Computed values

Ca2RhAl intermetallic (R3m, no. 160); r²SCAN+rVV10; plasma frequency ω_p: 4.38 eV; root mean square (RMS) electron velocity on the Fermi surface: 5.86 ×10⁵ m/s; resistivity–mean free path product (ρλ): 15.9 ×10⁻¹⁶ Ω m²; ω_p,min: 4.12 eV; highest plasma frequency ω_p in any direction: 4.51 eV; resistivity × MFP along the best axis: 15.8 ×10⁻¹⁶ Ω m²
AuGe5Te4 (Cm); r²SCAN+rVV10; plasma frequency ω_p: 3.79 eV; root mean square (RMS) electron velocity on the Fermi surface: 7.83 ×10⁵ m/s; resistivity–mean free path product (ρλ): 28.8 ×10⁻¹⁶ Ω m²; ω_p,min: 3.25 eV; highest plasma frequency ω_p in any direction: 4.35 eV; resistivity × MFP along the best axis: 22.0 ×10⁻¹⁶ Ω m²
Pd6SnTeS (I4mm, no. 107); r2SCAN; plasma frequency ω_p: 3.41 eV; root mean square (RMS) electron velocity on the Fermi surface: 3.79 ×10⁵ m/s; resistivity–mean free path product (ρλ): 18.3 ×10⁻¹⁶ Ω m²; ω_p,min: 2.38 eV; highest plasma frequency ω_p in any direction: 3.82 eV; resistivity × MFP along the best axis: 14.4 ×10⁻¹⁶ Ω m²
ZrCoZn4 intermetallic (Pmma, no. 51); r2SCAN; plasma frequency ω_p: 2.45 eV; root mean square (RMS) electron velocity on the Fermi surface: 2.93 ×10⁵ m/s; resistivity–mean free path product (ρλ): 26.3 ×10⁻¹⁶ Ω m²; ω_p,min: 2.10 eV; highest plasma frequency ω_p in any direction: 2.74 eV; resistivity × MFP along the best axis: 21.0 ×10⁻¹⁶ Ω m²
YRh8P2 (yttrium rhodium phosphide) (C2/m, no. 12); r2SCAN; plasma frequency ω_p: 3.45 eV; root mean square (RMS) electron velocity on the Fermi surface: 3.22 ×10⁵ m/s; resistivity–mean free path product (ρλ): 14.7 ×10⁻¹⁶ Ω m²; ω_p,min: 2.45 eV; highest plasma frequency ω_p in any direction: 3.90 eV; resistivity × MFP along the best axis: 11.9 ×10⁻¹⁶ Ω m²
CaPdAs (calcium palladium arsenide) (I41md, no. 109); r2SCAN; plasma frequency ω_p: 3.84 eV; root mean square (RMS) electron velocity on the Fermi surface: 6.12 ×10⁵ m/s; resistivity–mean free path product (ρλ): 20.7 ×10⁻¹⁶ Ω m²; ω_p,min: 3.48 eV; highest plasma frequency ω_p in any direction: 4.00 eV; resistivity × MFP along the best axis: 18.5 ×10⁻¹⁶ Ω m²
YTiSi3 (yttrium titanium silicide) (P63/mmc, no. 194); r2SCAN; plasma frequency ω_p: 3.21 eV; root mean square (RMS) electron velocity on the Fermi surface: 5.40 ×10⁵ m/s; resistivity–mean free path product (ρλ): 27.8 ×10⁻¹⁶ Ω m²; ω_p,min: 3.12 eV; highest plasma frequency ω_p in any direction: 3.39 eV; resistivity × MFP along the best axis: 26.3 ×10⁻¹⁶ Ω m²
Zr6MnFe (Amm2); r2SCAN; plasma frequency ω_p: 2.81 eV; root mean square (RMS) electron velocity on the Fermi surface: 2.60 ×10⁵ m/s; resistivity–mean free path product (ρλ): 17.4 ×10⁻¹⁶ Ω m²; ω_p,min: 2.23 eV; highest plasma frequency ω_p in any direction: 3.69 eV; resistivity × MFP along the best axis: 10.5 ×10⁻¹⁶ Ω m²
K3Rh2O6 (potassium rhodium oxide) (R-3, no. 148); r2SCAN; plasma frequency ω_p: 0.92 eV; root mean square (RMS) electron velocity on the Fermi surface: 2.33 ×10⁵ m/s; resistivity–mean free path product (ρλ): 149 ×10⁻¹⁶ Ω m²; ω_p,min: 0.10 eV; highest plasma frequency ω_p in any direction: 1.59 eV; resistivity × MFP along the best axis: 50.5 ×10⁻¹⁶ Ω m²
La2ZnAl intermetallic (Pmm2, no. 25); r2SCAN; plasma frequency ω_p: 2.71 eV; root mean square (RMS) electron velocity on the Fermi surface: 3.05 ×10⁵ m/s; resistivity–mean free path product (ρλ): 22.4 ×10⁻¹⁶ Ω m²; ω_p,min: 2.07 eV; highest plasma frequency ω_p in any direction: 3.56 eV; resistivity × MFP along the best axis: 14.6 ×10⁻¹⁶ Ω m²
Pt14AgSb (Cmmm); r2SCAN; plasma frequency ω_p: 6.41 eV; root mean square (RMS) electron velocity on the Fermi surface: 5.32 ×10⁵ m/s; resistivity–mean free path product (ρλ): 6.97 ×10⁻¹⁶ Ω m²; ω_p,min: 5.97 eV; highest plasma frequency ω_p in any direction: 6.73 eV; resistivity × MFP along the best axis: 6.39 ×10⁻¹⁶ Ω m²
La3AcRu intermetallic (C2/m, no. 12); r2SCAN; plasma frequency ω_p: 2.25 eV; root mean square (RMS) electron velocity on the Fermi surface: 2.49 ×10⁵ m/s; resistivity–mean free path product (ρλ): 27.1 ×10⁻¹⁶ Ω m²; ω_p,min: 2.13 eV; highest plasma frequency ω_p in any direction: 2.33 eV; resistivity × MFP along the best axis: 26.3 ×10⁻¹⁶ Ω m²
YNi4As2 (yttrium nickel arsenide) (R-3m, no. 166); r2SCAN; plasma frequency ω_p: 3.99 eV; root mean square (RMS) electron velocity on the Fermi surface: 4.03 ×10⁵ m/s; resistivity–mean free path product (ρλ): 12.9 ×10⁻¹⁶ Ω m²; ω_p,min: 1.99 eV; highest plasma frequency ω_p in any direction: 4.68 eV; resistivity × MFP along the best axis: 9.27 ×10⁻¹⁶ Ω m²
Y2Pd4InSn3 (P-4m2); r2SCAN; plasma frequency ω_p: 4.96 eV; root mean square (RMS) electron velocity on the Fermi surface: 6.47 ×10⁵ m/s; resistivity–mean free path product (ρλ): 13.5 ×10⁻¹⁶ Ω m²; ω_p,min: 4.60 eV; highest plasma frequency ω_p in any direction: 5.12 eV; resistivity × MFP along the best axis: 12.4 ×10⁻¹⁶ Ω m²
Ca2Zn15Al2 intermetallic (R-3m, no. 166); r2SCAN; plasma frequency ω_p: 4.53 eV; root mean square (RMS) electron velocity on the Fermi surface: 7.62 ×10⁵ m/s; resistivity–mean free path product (ρλ): 19.4 ×10⁻¹⁶ Ω m²; ω_p,min: 4.53 eV; highest plasma frequency ω_p in any direction: 4.54 eV; resistivity × MFP along the best axis: 18.6 ×10⁻¹⁶ Ω m²
Sc2FeSn2 intermetallic (C2/m, no. 12); r2SCAN; plasma frequency ω_p: 1.92 eV; root mean square (RMS) electron velocity on the Fermi surface: 2.50 ×10⁵ m/s; resistivity–mean free path product (ρλ): 37.1 ×10⁻¹⁶ Ω m²; ω_p,min: 0.84 eV; highest plasma frequency ω_p in any direction: 2.54 eV; resistivity × MFP along the best axis: 22.5 ×10⁻¹⁶ Ω m²